Q: What does CCSD(T)//ωB97X-D3(BJ) give for dissociative electron ionisation of an isolated SiBr molecule (products: Si, Br⁺, 2 e⁻) (remark: not checked against measurements)?
A: The 0 K thermochemical threshold energy is 15.34 eV.